Calculated properties

Formula; Symmetry; System; Theory; Remark; Relative energy vs. Ibam ordering [meV/atom]
lithium gallium selenide; P4/nmm, no. 129; ordered Pccm structure with 0% unlike-atom pairs; PET-OMat-S (machine-learned potential); doubtful: it includes the strain energy of another functional's geometry; 320.0